Task: estimate the GGA-PBE result for CaIn2Bi2 (P63/mmc).
Answer: formation energy -0.31 eV per atom

Q: What does GGA-PBE give for hexagonal NiCo₄Y (P6/mmm)?
A: The volume is 13.8 Å³ per atom.

Task: estimate the an independent-particle absorption spectrum (r2SCAN+rVV10, shifted to HSE06's gap) result for hexagonal ScHCl₂ (P6₃/mmc) (gap: HSE06, wavelength: 589, thickness: 500).
Answer: Abbe number 20.9

Task: estimate the r2SCAN+rVV10 result for tetragonal TlRbTe (P4/nmm).
Answer: computed least direct gap 1.33 eV

Task: estimate the r2SCAN+D4 result for monoclinic C₂H₂NI (Cm).
Answer: formation energy 0.03 eV per atom

Task: estimate the r²SCAN result for monoclinic CdHg₃Sb₄ (P2₁).
Answer: volume 29.9 Å³ per atom

Q: What does r2SCAN+rVV10 give for cubic WXe₂Cl₆ (Fm-3m)?
A: The magnetic moment is 0.00 μB per atom.

Q: What does optB86b-vdW give for monoclinic TmO₃H₃ (Cc)?
A: The formation energy is -2.04 eV per atom.

Task: estimate the r2SCAN+rVV10 result for orthorhombic SnI₂ (Pnma).
Answer: magnetic moment 0.00 μB per atom

Q: What does HSE give for trigonal Mg₃Li₄GeAs₂ (P3m1)?
A: The computed least direct gap is 1.78 eV.

Task: estimate the r²SCAN result for tetragonal Nb₂HfSi (I-4).
Answer: magnetic moment 0.00 μB per atom

Q: What does GGA-PBE give for monoclinic Sn₂Mn₂Na₃S₈ (P2)?
A: The largest atomic moment is 4.00 μB, the magnetisation is 0.00 T and the lead of parallel spins over the best other order is -28 meV per magnetic atom.